{"formula": "orthorhombic YbAuIn2", "sg": "Cmcm", "case": "(001) surface, 11.3 Å slab", "xc": "MACE-MPA-0 (machine-learned potential)", "surface energy [J/m²]": 0.81}
{"formula": "IrPTe", "sg": "P21/c", "case": "(001) surface, 12.1 Å film", "xc": "optPBE-vdW", "surface energy [J/m²]": 1.06}